Computed values

bare Cu(111), surface Cu atom (bonded to 9 Cu, and to C of the adsorbate; 0.1 Å above the adsorbate-free surface's top heavy atom; one of 2 alike) beside intact adsorbed W(CO)6, coverage 1.14 per nm²
functional: r2SCAN ΔSCF on r2SCAN+rVV10 geometries
remark: its lab check passed, but had no case like this; at best metastable, as a reacted form is lower
Cu 2p3/2 core-level binding energy (CLBE, Fermi-level reference, aligned to one measured peak): 933.39 eV
binding energy offset of the copper 2p3/2 photoemission peak from the substrate's own peak: 0.59 eV
initial-state component of the Cu 2p3/2 binding energy shift with respect to the substrate line: 0.81 eV
final-state component of the Cu 2p3/2 CLS (referenced to the substrate line): -0.22 eV

gas-phase reaction Ir(iPr-amd)(C2H4)2 + NH3 → Ir(NH2)(C2H4)2 + HiPr-amd, iPr-amd: N,N'-diisopropylacetamidinato
functional: PBE0-D3(BJ)
remark: not checked against measurements; the saddle lies below the separated products; the barrier from the reactants' complex may be much higher
Δ‡H (one step, 298 K, from separated reactants): -3.4 kJ mol⁻¹
activation entropy ΔS‡ at 298 K and 1 bar, elementary step, referenced to the isolated reactants: -167 J/(mol K)

the reaction SiHF* → SiH* + F* on Si-terminated CoSi2(111)
functional: RPBE//rev-vdW-DF2
activation energy (Ea) relative to the adsorbed reactant state: 1.04 eV

pristine (100) surface of TiN, MoCl5 adsorbed on a full inhibitor layer of butylphosphonic acid (bound by BuPO3H2 → PC4H10O3* + ½ H2; 5.6 per nm²), less one molecule per cell,, 1.78 nm² cell, gas at 10 Pa
functional: transition-state theory on rev-vdW-DF2//r2SCAN+rVV10
remark: not checked against measurements; each molecule is taken to wait as the bound ion; the adsorbed precursor is ionized, so this holds only at about one per cell; with estimated vibrations
log10 of the equilibrium fractional coverage by the intact molecule at 400 °C, ignoring reactions: -4.4

reaction Ti(N(CH3)2)2Cl* → Ti(N(CH3)2)Cl* + N(CH3)2* on Si-terminated C54-TiSi2(111)
functional: optB88-vdW//rev-vdW-DF2
remark: the same calculation in rev-vdW-DF2 missed its lab check
activation energy (Ea) relative to the adsorbed reactant state: 0.05 eV

amorphous In-Zn-O with In:Zn = 5:1, O atom (bonded to 1 In and 3 Zn; 3.57 Å from the defect) at an O vacancy holding one H (charge +1; as H on metal; the missing O was bonded to 1 In and 2 Zn; nearest metals In at 1.8 Å, Zn at 2.1 Å, Zn at 2.7 Å, In at 3.6 Å and In at 3.6 Å)
functional: r2SCAN
remark: not checked against measurements; a learned potential made the glass; without the cell's charged background, about 0.2 eV higher per unit of positive charge; with the core hole its sign may differ
initial-state chemical shift of the O 1s binding energy from its mean in the defect-free film: -0.07 eV
initial-state O 1s core-level binding energy shift relative to the same atom in the defect-free structure: 0.21 eV

otherwise clean mixed-dimer GaP(001)-(2×4) surface, reaction H* + H* → H2(g) (recombinative desorption) at the two atoms of one dimer (Ga-H and P-H), 2.36 nm² cell
functional: transition-state theory on r2SCAN+rVV10
remark: this method missed its lab check on barriers; a higher saddle may lie on the way; the surface rearranged as it relaxed
log10[k(400 °C)/s⁻¹]: 3.4
log10[k(550 °C)/s⁻¹]: 5.2
log10[k(700 °C)/s⁻¹]: 6.4

RuCp adsorbed on Ru(0001) precovered with 3.9 CN per nm², 1.02 nm² cell
functional: rev-vdW-DF2
net charge of the adsorbed species by Bader analysis: 0.51 e
work function change upon adsorption, ΔΦ: -1.26 eV
harmonic ν_max of the adsorbate: 3159 cm-1

zinc-blende BN, hydrogen interstitial, charge -1, no free-carrier scattering, 1e20 defects/cm³
functional: PBEsol (partly with r2SCAN force constants) + T-matrix and Boltzmann transport
remark: the same calculation in r2SCAN missed its lab check on dopants that give free carriers; the defect's scattering is probably a little low
phonon thermal conductivity kph at 300 K for a Casimir length of 20 nm: 58.1 W/m·K
phonon thermal conductivity kph at 300 K for a Casimir length of 100 nm: 141 W/m·K
phonon thermal conductivity kph at 300 K for a Casimir length of 1000 nm: 259 W/m·K

Si0.5Ge0.5(100)-(2×1), with one Cl on each dimer atom, etch step (*Ge)(*Si)SiCl2 + HCl(g) → (*Si)SiCl3 + *GeH (HCl breaking the Si-Ge back bond; once the site has reacted with 1 Cl2), 1.22 nm² cell
functional: HSE06-D3(BJ)//r2SCAN+rVV10
remark: r2SCAN+rVV10 missed its lab check on barriers; a lower path may exist; includes the strain of a crowded layer; one random arrangement of the alloy
barrier height measured from the adsorbed state: 1.84 eV
transition state energy with respect to the separated reactants: 1.65 eV
overall barrier (largest rise from any state to a later one): 1.84 eV

vacancy-compensated Ga-doped Pca2₁ Hf0.5Zr0.5O2, Ga on 6.25% of cation sites and vacancies on 1.56% of O sites, stress-free, one quasi-random Hf15Zr15Ga2O63 cell
functional: HSE06 on r2SCAN+rVV10 geometries
remark: not checked against measurements
calculated electronic band gap (counting any defect levels): 5.14 eV

2H-phase MoS2 (P63/mmc) with 4.17% V-for-Mo substitution (dopant concentration 7.7×10²⁰ cm⁻³), bulk layered crystal, periodic array of neutral dopants, at the undoped r2SCAN+rVV10 lattice, no spin-orbit coupling
functional: TASK on r2SCAN+rVV10 geometries
remark: not checked against measurements
E_VBM − EF of the pure host at equal hole concentration with a homogeneous compensating background charge: 0.399 eV

gaseous AlH2(OMe), name: dihydrido(methoxo)aluminium
functional: ωB97X-D3(BJ)
net atomic charge of aluminum in the Hirshfeld scheme: 0.56 e
Hirshfeld net atomic charge of each hydrogen atom bonded only to the central aluminum atom: -0.16 e
Hirshfeld charge on the methoxy ligand: -0.25 e

amorphous SiO2 surface bearing 4.1 OH groups per nm², (cyclopentadienyl)tris(dimethylamido)hafnium adsorbed on a full inhibitor layer of benzotriazole (bound by benzotriazole + OH* → C6H4N3* + H2O; 2.1 per nm²), 1.45 nm² cell, gas at 10 Pa
functional: transition-state theory on rev-vdW-DF2//r2SCAN+rVV10
remark: not checked against measurements; one patch of a glass that a learned potential made; the slab has a lower form; with estimated vibrations
log10 of the equilibrium fractional coverage by the intact molecule at 250 °C, ignoring reactions: -7.4

wz-Al0.83Sc0.17N with a cation-site In concentration of 2.08%, stress-free, one quasi-random Al39Sc8InN48 cell
functional: r2SCAN+rVV10
volumetric mass density: 3.446 g/cm^3
effective polar-mode frequency perpendicular to the c-axis: 637 cm-1
effective polar phonon frequency along c: 554 cm-1

bare Co(0001) slab, reaction BuSH → SBu* + H* (by S-H scission; BuSH = butanethiol), 0.84 nm² cell
functional: optB88-vdW//r2SCAN+rVV10
remark: not checked against measurements
energy of the adsorbed products relative to the separated reactants: -2.39 eV

c-Si, aluminum-lithium pair (Al_Si–Li_i), charge 0, atom: Si with 3 Si at 2.34 Å and 1 Al at 2.37 Å, 2.4 Å from the defect
functional: r2SCAN ΔSCF
remark: such values missed their lab check; one k-point can split like atoms by about 0.3 eV; the frozen core may make Si's shifts 10 to 20% too large
Si 2p binding energy shift with respect to the pristine bulk: -0.53 eV
initial-state component of the silicon 2p XPS chemical shift, referenced to the defect-free host: -0.53 eV
final-state relaxation contribution to the Si 2p BE shift from the perfect-lattice value: 0.00 eV

gaseous RhCl(PF3)⁺, doublet, cation of: chloro(trifluorophosphine)rhodium
functional: ωB97X-D3(BJ)
distance between the rhodium and chlorine atoms: 2.194 Å
distance between the rhodium and phosphorus atoms: 2.160 Å
Cl–Rh–P interatomic angle: 82 °

an extra O atom in amorphous WSi2, in one cell, at the most stable site, with nearby atoms Si 1.68, Si 1.71, W 2.28 Å away
functional: r2SCAN
remark: a learned potential made the glass
lowest of the three O vibrational frequencies with host atoms fixed: 251 cm-1
vibrational wavenumber of O in the frozen host (intermediate of three modes): 413 cm-1
vibrational frequency ν_max of O (highest of 3 modes, fixed host): 767 cm-1

attack of aqueous HF2⁻ that breaks the Si–Si bond of the Si cluster model SiH3-SiH3, 3 further explicit waters, etchant at 1 mol/L, an alternative to the lowest path found, associative path
functional: ωB97M-V/C-PCM//B3LYP-D4
remark: this method missed its lab check
Δ‡G at 25 °C (greatest increase from the reactants or any preceding local minimum): 101.0 kJ mol⁻¹

free-standing monolayer WS2 (2H) under 4% biaxial tension
functional: HSE06
remark: such values missed their lab check
VBM relative to the vacuum level: -5.89 eV

monoclinic HfO2(001) on amorphous SiO2, Hf atom (bonded to 7 O at 2.04 to 2.21 Å; 3.4 Å from the defect's centre; 4.1 Å into the monoclinic HfO2 from the interface) at interstitial H (charge +1; 4.8 Å into the monoclinic HfO2 from the interface) in a stack
functional: PBEsol ΔSCF on HSE06 geometries
remark: atoms' shifts narrowly missed their lab check; one small model of the interface; the frozen core made Hf's shifts 21% too large in test molecules
Hf 4f core-level shift relative to the mean binding energy inside the defect-free monoclinic HfO2: 0.16 eV
initial-state Hf 4f binding-energy shift with respect to the mean peak position inside the monoclinic HfO2 without the defect: 0.14 eV
Hf 4f final-state shift relative to the mean line of the defect-free monoclinic HfO2 interior: 0.02 eV

amorphous TiO2 surface bearing 4.1 OH groups per nm², H2 adsorbed on a full inhibitor layer of 3-hexyne (bound by hexyne + H* → C6H11*; 2.7 per nm²), 1.46 nm² cell
functional: rev-vdW-DF2//r2SCAN+rVV10
remark: r2SCAN+rVV10 missed its lab check on layers' densities and losses; one patch of a glass that a learned potential made
molecular E_ads, negative for exothermic adsorption: -0.08 eV

ScSi [Cmcm], 0.2 at.% excess Si
functional: r2SCAN + transition-state theory with r2SCAN vibrations
remark: this method missed its lab check on diffusion in compounds; a lower path may exist
activation energy for net-transport (non-tracer) diffusion of whole formula units along the b axis at 300 °C: 3.56 eV
common logarithm of the b-axis net-transport diffusivity (not the tracer value) of whole formula units in cm²/s at 100 °C: -49.5
common logarithm of the b-axis net-transport diffusivity (not the tracer value) of whole formula units in cm²/s at 300 °C: -32.8
common logarithm of the b-axis net-transport diffusivity (not the tracer value) of whole formula units in cm²/s at 400 °C: -28.2
pre-exponential factor of the net-transport (non-tracer) diffusion coefficient of whole formula units along the b axis: 0.03 cm²/s
pressure-derived activation volume Va of the formula-unit mass-transport diffusivity (non-tracer), along [010]: 1.08 atomic volumes